Simulation summary

Crystal & Symmetry & Method & Remark & ΔEf [eV per atom] \\
\hline
Ge3Si3N8 & P-6 & LDA & doubtful: it includes the strain energy of another functional's geometry & -0.9 \\